Simulation summary

Task: estimate the PBEsol result for Cu2In2S3Te (C2) (+1.2% shear strain between [100] and [010]) (remark: without LO-TO splitting).
Answer: highest phonon wavenumber at q = 0 (without LO–TO splitting) 302 cm-1

Task: estimate the MACE-MPA-0 (machine-learned potential) result for BiIn$_4$Sb$_3$ (I4mm, #107) (at 1.5 GPa) (remark: without LO-TO splitting).
Answer: highest phonon wavenumber at q = 0 (without LO–TO splitting) 142 cm-1